DD-PBE0 on HSE06 geometries gives the (Si_{N} + V_{N}) complex in beta-silicon nitride (charge -1, spin 1/2, on the N site with 3 Si at a mean 1.74 Å and the N site with 3 Si at a mean 1.74 Å, about C1 symmetry, nucleus: Si with 3 N at 1.74 to 1.78 Å and 1 Si at 2.21 Å, 4.73 Å from the atom with the most spin) (remark: this charge is never the stable one; the isotropic part lacks core polarization) a ²⁹Si isotropic hf coupling (Axx + Ayy + Azz)/3 of -190 MHz and a ²⁹Si anisotropic HFCC A_aniso (A∥ = A_iso + 2A_aniso) of -13.8 MHz.
PBEsol on HSE06 geometries gives the (In_{Si} + V_{Si}) complex in diamond cubic silicon (charge -2, spin 1/2, about C2h symmetry, nucleus: Si with 4 Si at 2.35 to 2.36 Å, 3.91 Å from the atom with the most spin, mean of 4 alike) (remark: the isotropic part lacks core polarization) a ²⁹Si isotropic hf coupling (Axx + Ayy + Azz)/3 of -5.96 MHz and a ²⁹Si anisotropic HFCC A_aniso (A∥ = A_iso + 2A_aniso) of -1.96 MHz.
r2SCAN on HSE06 geometries gives Sb_{Si} in α-quartz silica (charge 0, spin 1/2, about C1 symmetry, nucleus: Si with 4 O at 1.60 to 1.63 Å, 3.08 Å from the atom with the most spin) (remark: the isotropic part lacks core polarization) a ²⁹Si isotropic hf coupling (Axx + Ayy + Azz)/3 of 10.1 MHz and a ²⁹Si anisotropic HFCC A_aniso (A∥ = A_iso + 2A_aniso) of -0.59 MHz.
DFT-HSE06 gives the (P_{Si} + V_{Si}) complex in 4H-silicon carbide (4H polytype, charge 0, spin 3/2, on the hexagonal site of Si and the quasi-cubic site of Si, about Cs symmetry, nucleus: Si with 4 C at 1.83 to 1.92 Å, 4.92 Å from the atom with the most spin, mean of 2 alike) (remark: the isotropic part lacks core polarization) a ²⁹Si isotropic hf coupling (Axx + Ayy + Azz)/3 of 9.46 MHz and a ²⁹Si anisotropic HFCC A_aniso (A∥ = A_iso + 2A_aniso) of 0.17 MHz.
DD-PBE0 on HSE06 geometries predicts that V_{Hf} in zircon-type hafnium silicate (charge +1, spin 1/2, about C1 symmetry, nucleus: Si with 4 O at 1.60 to 1.70 Å, 1.7 Å from the atom with the most spin) (remark: the state is in doubt; the isotropic part lacks core polarization) has a ²⁹Si isotropic hf coupling (Axx + Ayy + Azz)/3 of 31.8 MHz and a ²⁹Si anisotropic HFCC A_aniso (A∥ = A_iso + 2A_aniso) of -0.98 MHz.
DD-PBE0 on HSE06 geometries predicts that the (V_{Ge} + F_{i}) complex in zinc-blende SiGe (an ordered alloy, charge -2, spin 1/2, about Cs symmetry, nucleus: Si with 4 Ge at 2.41 to 2.45 Å, 2.45 Å from the atom with the most spin, mean of 2 alike) (remark: the isotropic part lacks core polarization) has a ²⁹Si isotropic hf coupling (Axx + Ayy + Azz)/3 of -36.9 MHz and a ²⁹Si anisotropic HFCC A_aniso (A∥ = A_iso + 2A_aniso) of -5.64 MHz.
DFT-HSE06 predicts that Fe_{Si} in sinoite (disilicon dinitride oxide) (charge 0, spin 2, about C1 symmetry, nucleus: Si with 1 O at 1.62 Å and 3 N at 1.72 to 1.73 Å, 3.14 Å from the atom with the most spin) (remark: the isotropic part lacks core polarization) has a ²⁹Si isotropic hf coupling (Axx + Ayy + Azz)/3 of -4.34 MHz and a ²⁹Si anisotropic HFCC A_aniso (A∥ = A_iso + 2A_aniso) of -0.69 MHz.